Computed values

- LiTcO4 [Cmcm]: GGA-PBEsol shear modulus (Hill average) 19.56 GPa, Young's modulus (Hill average) 47.02 GPa, median energy of the optical transitions 6.241 eV, Poisson's ratio (Hill average) 0.202, longitudinal speed of sound in a polycrystal 3.825 km/s
- NaSbTe2 [C2/c]: GGA-PBEsol shear modulus (Hill average) 12.44 GPa, Young's modulus (Hill average) 31.27 GPa, Poisson's ratio (Hill average) 0.257, longitudinal speed of sound in a polycrystal 2.656 km/s, transverse speed of sound in a polycrystal 1.520 km/s, elastic Debye temperature 160.3 K
- Fe4CoNi3 [P4/mmm]: PET-OMat-S (machine-learned potential) shear modulus (Hill average) 70.75 GPa, Young's modulus (Hill average) 184.8 GPa, elastic constant C11 294.7 GPa, elastic constant C12 36.06 GPa, elastic constant C13 133.7 GPa, elastic constant C33 242.6 GPa
- BaCa2Sn [Cmcm]: MACE-MPA-0 (machine-learned potential) (remark: doubtful: it relaxed to a cell whose proportions differ from the given one's by over 8%) shear modulus (Hill average) 12.98 GPa, Young's modulus (Hill average) 32.90 GPa, Poisson's ratio (Hill average) 0.267, longitudinal speed of sound in a polycrystal 3.419 km/s, transverse speed of sound in a polycrystal 1.929 km/s, elastic Debye temperature 186.8 K